Simulation summary

GGA-PBE gives wurtzite CdS in P63mc (at 6 GPa) a hole effective mass m_h* harmonically averaged over directions of 0.355 m0. In experiments on CdS (P63mc) at ambient pressure, the hole mass is 0.8 m_e (density-of-states).

PBE+U gives α-NaFeO2-type NaInO2 in R-3m (on the lattice of CuInO2) (remark: doubtful) a hole effective mass m_h* harmonically averaged over directions of 3.123 m0.

GGA-PBE gives GaAl2N3 in I-4m2 (remark: doubtful) a hole effective mass m_h* harmonically averaged over directions of 0.572 m0.

r2SCAN meta-GGA gives zinc-blende GaP in F-43m (+1% biaxial strain in the (001) plane) a hole effective mass m_h* harmonically averaged over directions of 0.220 m0, a strain energy of 1.881 meV atom⁻¹ and an average in-plane stress (tensile positive) of 1.478 GPa. Experiment gives unstrained GaP (F-43m) a hole mass of 0.5 m_e (298 K).

WC predicts that diamond (carbon) (-0.8% biaxial strain parallel to (001)) has a hole effective mass m_h* harmonically averaged over directions of 0.343 m0, a strain energy of 2.592 meV atom⁻¹ and an average in-plane stress (tensile positive) of -9.216 GPa. Measurements on unstrained C (diamond, Fd-3m) find a hole mass of 1.1 m_e (300 K).

r2SCAN meta-GGA predicts that 3C-SiC in F-43m (-1% uniaxial strain along [110]) has a hole effective mass m_h* harmonically averaged over directions of 0.483 m0, a strain energy of 1.629 meV atom⁻¹ and a σ (uniaxial, tension positive) of -4.979 GPa. In experiments on unstrained SiC (3C, F-43m), the hole mass is 0.45 m_e.

MS2 gives MgZnTe2 in P-4m2 (+0.5% biaxial strain in the (001) plane) a hole effective mass m_h* harmonically averaged over directions of 0.327 m0.

DFT-LDA gives zinc-blende BP in F-43m (at 4 GPa) a hole effective mass m_h* harmonically averaged over directions of 0.285 m0.

GLLB-SC gives rutile SnO2 in P42/mnm (at 3 GPa) a hole effective mass m_h* harmonically averaged over directions of 1.548 m0.

GLLB-SC predicts that Al₃P₂Sb in I4̄m2 (-0.8% biaxial strain parallel to (001)) (remark: doubtful) has a hole effective mass m_h* harmonically averaged over directions of 0.394 m0.

DFT-LDA gives BeZnS₂ in P3m1 a hole effective mass m_h* harmonically averaged over directions of 0.536 m0.

GGA-PBEsol gives hexagonal Na3Sb in P63/mmc a hole effective mass m_h* harmonically averaged over directions of 0.186 m0.